Computed values

| Compound | Functional | Remark | Hafnium interstitial or interstitialcy migration barrier in the [12̄0] direction [eV] |
|---|---|---|---|
| diffusion of Hf along the fcc Ir Σ5 (210)[001] symmetric tilt GB | RPBE | the same calculation in r2SCAN missed its lab check; may depend on the cell's width | 2.85 |